Relaxed structures from a DFT study of As on Si's site next to F on C's site in SiC (P63mc); 4H polytype, on the Si site with 4 C at 1.89 to 1.90 Å and the C site with 4 Si at 1.89 Å

They can include metastable forms, forms that only their symmetry keeps from distorting, and reference structures, such as a clean host or a free molecule. Many lattices were held, and may come from another functional. Learned potentials proposed many of the starting structures, and made any amorphous part.

A supercell with the defect (1 As, 79 C, 1 F and 79 Si atoms), relaxed in r2SCAN:
160
Lattice="-6.1558 10.6622 0 7.6948 -2.6655 -10.0772 -12.3116 -5.3311 0" pbc="T T T"
Si -0.002 -5.323 -10.051
Si -6.165 0.001 -10.053
Si -3.078 0.005 -10.062
Si 3.079 5.329 -10.075
Si -7.71 2.661 -10.043
Si -4.626 2.671 -10.018
Si -1.512 2.668 -10.04
Si -3.063 5.358 -10.041
C -6.152 -5.338 -8.204
C -3.051 -5.323 -8.232
C -7.697 -2.666 -8.201
C -4.608 -2.658 -8.205
C -1.537 -2.662 -8.194
C 1.537 -2.664 -8.192
C 4.611 -2.684 -8.225
C -9.234 -0.007 -8.182
C -6.165 -0.004 -8.167
C -3.074 0.003 -8.173
C -0.004 0.002 -8.19
C 3.055 0.008 -8.232
C -10.768 2.642 -8.226
C -7.706 2.657 -8.161
C -1.528 2.664 -8.161
C 1.54 2.664 -8.189
C -6.149 5.342 -8.167
C -3.076 5.34 -8.164
C 0.001 5.33 -8.189
C -4.614 2.668 -8.143
Si -4.562 -6.247 -7.656
Si 4.567 -0.913 -7.653
Si -3.072 -3.554 -7.576
Si -6.15 -3.532 -7.609
Si -0.001 -3.549 -7.551
Si -4.615 -0.884 -7.553
Si -1.54 -0.887 -7.554
Si 1.53 -0.889 -7.567
Si 3.077 1.773 -7.568
Si -7.686 4.442 -7.557
Si 1.537 4.439 -7.554
Si -3.085 7.111 -7.555
Si -0.001 7.11 -7.572
Si -7.7 -0.898 -7.542
Si -9.241 1.766 -7.545
Si -6.161 1.773 -7.535
Si -3.073 1.777 -7.536
Si 0.006 1.773 -7.546
Si -4.616 4.449 -7.536
Si -1.536 4.445 -7.546
C -7.757 -6.248 -5.798
C -10.704 4.415 -5.803
C -9.233 -3.565 -5.671
C -6.143 -3.571 -5.698
C -3.073 -3.554 -5.676
C -10.776 -0.892 -5.661
C -4.62 -0.894 -5.658
C -1.54 -0.89 -5.661
C 1.53 -0.891 -5.672
C -12.318 1.786 -5.674
C 0.003 1.775 -5.655
C -7.69 4.44 -5.661
C -1.538 4.447 -5.656
C -6.159 7.11 -5.66
C -3.089 7.106 -5.665
C -7.696 -0.921 -5.642
C -9.247 1.767 -5.648
C -6.165 1.768 -5.645
C -3.077 1.777 -5.649
C -4.618 4.442 -5.649
Si -6.15 -5.397 -5.528
Si 3.07 -0.006 -5.053
Si -9.227 5.334 -5.067
Si -1.554 7.995 -5.059
Si -10.769 -2.67 -5.038
Si -7.688 -2.714 -5.018
Si -4.603 -2.671 -5.048
Si -1.535 -2.664 -5.038
Si -12.311 0.008 -5.038
Si -9.235 -0.013 -5.028
Si -6.163 -0.013 -5.028
Si -3.076 0 -5.033
Si -0.002 -0.002 -5.036
Si -10.784 2.677 -5.035
Si -7.705 2.662 -5.031
Si -4.621 2.662 -5.031
Si -1.535 2.669 -5.034
Si -6.153 5.332 -5.034
Si -3.079 5.332 -5.033
Si -4.623 7.997 -5.038
F -12.295 4.781 -3.969
C -9.278 -5.354 -3.166
C -10.764 -2.669 -3.152
C -4.576 -2.583 -3.157
C -12.31 0.016 -3.152
C -0.014 0 -3.15
C -13.892 2.659 -3.166
C -1.531 2.677 -3.15
C -9.174 5.331 -3.167
C -6.147 5.329 -3.15
C -7.692 8 -3.152
C -4.636 7.986 -3.152
C -7.643 -2.788 -3.127
C -9.236 -0.009 -3.144
C -6.167 -0.013 -3.144
C -3.071 0.019 -3.149
C -10.844 2.75 -3.128
C -7.714 2.665 -3.146
C -4.625 2.661 -3.147
C -3.079 5.329 -3.148
Si -10.779 -4.45 -2.533
Si -12.299 -1.764 -2.527
Si -9.203 -1.819 -2.52
Si -6.16 -1.795 -2.509
Si -3.05 -1.751 -2.517
Si -13.855 0.898 -2.527
Si -10.786 0.93 -2.52
Si -7.701 0.886 -2.519
Si -4.623 0.883 -2.524
Si -1.537 0.901 -2.527
Si -15.417 3.545 -2.524
Si -9.259 3.561 -2.513
Si -6.168 3.555 -2.525
Si -3.079 3.554 -2.526
As -10.814 6.23 -2.473
Si -7.673 6.227 -2.518
Si -4.616 6.215 -2.522
Si -6.158 8.883 -2.525
Si -7.699 -4.657 -2.371
Si -12.498 3.678 -2.423
C -10.771 -4.447 -0.635
C -12.302 -1.77 -0.634
C -9.218 -1.773 -0.633
C -6.15 -1.785 -0.613
C -13.85 0.896 -0.628
C -10.769 0.901 -0.625
C -7.693 0.892 -0.625
C -4.62 0.887 -0.634
C -1.536 0.891 -0.634
C -15.392 3.555 -0.62
C -12.316 3.556 -0.551
C -9.239 3.567 -0.615
C -6.165 3.559 -0.636
C -3.078 3.556 -0.633
C -7.688 6.221 -0.623
C -4.616 6.219 -0.626
C -9.225 8.888 -0.629
C -6.154 8.877 -0.633
C -13.874 6.23 -0.515
C -10.737 6.247 -0.503
Si -10.755 -2.663 -0.031
Si -12.306 0.011 -0.016
Si -9.232 0.004 -0.009
Si -6.157 -0.001 -0.004
Si -3.077 -0.002 -0.024
Si 0.003 -0.012 -0.027
Si -7.699 2.669 -0.003
Si -4.63 2.671 -0.03
Si -1.534 2.669 -0.026
Si -6.153 5.331 -0.002
Si -3.077 5.335 -0.013
Si -7.692 7.996 0
